r2SCAN gives a missing Al atom next to a H interstitial in wurtzite aluminum nitride (P6_3mc) (charge -1, C1 but nearly Cs symmetry, local vibrational mode: the highest of 3, mainly a stretch of N-H) a share of the mode's kinetic energy (on the defect's H) of 0.94, a share of the mode's kinetic energy (on an N 1.03 Å from the defect's H) of 0.06 and an angle of the motion from the c axis (for the defect's H) of 70 degrees.

r2SCAN gives Al incorporated on the Y sublattice next to a native O interstitial in cubic yttrium oxide (charge +2, C1 symmetry, local vibrational mode: the 2nd highest of 3) a share of the mode's kinetic energy (on the defect's O) of 0.29, a share of the mode's kinetic energy (on an O 1.45 Å from the defect's O) of 0.15, a share of the mode's kinetic energy (on an O 1.46 Å from the defect's O) of 0.14, a share of the mode's kinetic energy (on the defect's Al) of 0.13, a share of the mode's kinetic energy (on an O 1.84 Å from the defect's Al, the higher in share of 2 such) of 0.05 and a share of the mode's kinetic energy (on an O 1.84 Å from the defect's Al, the lower in share of 2 such) of 0.05.

r2SCAN predicts that Si incorporated on the Zr sublattice next to Si incorporated on the Zr sublattice in baddeleyite (zirconia) (charge +1, C1 symmetry, local vibrational mode: the highest of 3, mainly a stretch of O-Si) has a share of the mode's kinetic energy (on an O 1.64 Å from the defect's Si) of 0.49, a share of the mode's kinetic energy (on the defect's Si with the shorter distance to its nearest O) of 0.33 and a share of the mode's kinetic energy (on an O 1.66 Å from the defect's Si) of 0.11.

r2SCAN predicts that B on Ga's site next to interstitial Be in wurtzite GaN (P63mc) (charge +2, Cs symmetry, local vibrational mode: the 11th highest of 13, in a phonon gap) has a share of the mode's kinetic energy (on the defect's B) of 0.32, a share of the mode's kinetic energy (on an N 1.46 Å from the defect's B) of 0.13, a share of the mode's kinetic energy (on an N 1.56 Å from the defect's B) of 0.13, a share of the mode's kinetic energy (on an N 1.55 Å from the defect's B) of 0.11, a share of the mode's kinetic energy (on the defect's Be) of 0.06 and a share of the mode's kinetic energy (on an N 1.80 Å from the defect's Be) of 0.06.

r2SCAN predicts that C incorporated on the As sublattice in zincblende aluminum arsenide (charge -1, Td symmetry, local vibrational mode: the 3rd highest of 4, mostly of atoms other than the defect's C, degenerate, in a phonon gap) has a share of the mode's kinetic energy (on an Al 2.03 Å from the defect's C, the highest in share of 4 such) of 0.28, a share of the mode's kinetic energy (on an Al 2.03 Å from the defect's C, the 2nd highest in share of 4 such) of 0.27, a share of the mode's kinetic energy (on an Al 2.03 Å from the defect's C, the 3rd highest in share of 4 such) of 0.12, a share of the mode's kinetic energy (on an Al 2.03 Å from the defect's C, the 4th highest in share of 4 such) of 0.06, a share of the mode's kinetic energy (on a nearby As, the higher in share of 2 such) of 0.06 and a share of the mode's kinetic energy (on a nearby As, the lower in share of 2 such) of 0.05.

r2SCAN predicts that O incorporated on the S sublattice next to Se incorporated on the S sublattice in 2H-molybdenum disulfide (2H polytype, at the measured lattice, charge 0, C1 symmetry, local vibrational mode: the 2nd highest of 4) (remark: may lie within the host's longitudinal optical band) has a share of the mode's kinetic energy (on the defect's O) of 0.87, a share of the mode's kinetic energy (on a Mo 2.06 Å from the defect's O, the higher in share of 2 such) of 0.04, a share of the mode's kinetic energy (on a Mo 2.06 Å from the defect's O, the lower in share of 2 such) of 0.04, a share of the mode's kinetic energy (on a Mo 2.07 Å from the defect's O) of 0.02 and an angle of the motion from the c axis (for the defect's O) of 90 degrees.

r2SCAN predicts that W incorporated on the In sublattice next to a native O interstitial in bixbyite indium oxide (Ia-3) (charge +1, C1 symmetry, local vibrational mode: the 2nd highest of 5) has a share of the mode's kinetic energy (on an O 2.39 Å from the defect's O) of 0.44, a share of the mode's kinetic energy (on the defect's O) of 0.22, a share of the mode's kinetic energy (on an O 2.31 Å from the defect's O) of 0.08, a share of the mode's kinetic energy (on an O 2.51 Å from the defect's O) of 0.08, a share of the mode's kinetic energy (on an O 2.59 Å from the defect's O) of 0.04 and an angle of the motion from a ⟨110⟩ direction (for the defect's O) of 16 degrees.

r2SCAN predicts that Al incorporated on the Ge sublattice next to Si incorporated on the Ge sublattice in alpha-quartz germanium dioxide (P3_121) (charge -1, C1 symmetry, local vibrational mode: the 5th highest of 11, in a phonon gap) has a share of the mode's kinetic energy (on the defect's Si) of 0.36, a share of the mode's kinetic energy (on an O 1.64 Å from the defect's Si, the highest in share of 3 such) of 0.23, a share of the mode's kinetic energy (on an O 1.64 Å from the defect's Si, the 2nd highest in share of 3 such) of 0.10, a share of the mode's kinetic energy (on an O 1.64 Å from the defect's Si, the 3rd highest in share of 3 such) of 0.09, a share of the mode's kinetic energy (on a nearby Ge) of 0.08 and a share of the mode's kinetic energy (on an O 1.59 Å from the defect's Si) of 0.02.